Computed values

crystal & symmetry & method & average volume per atom [Å³/atom] \\
\hline
SnGeO4 & F-43m & r²SCAN & 24.6 \\
Fe2Co2PtNi & Amm2 & GGA-PBE & 12.2 \\
MgZn2O3 & P3m1 & rigid-ion Morse (force field) & 11.8 \\
NiIrCl6 & C2 & PBE+D3(BJ) & 21.6 \\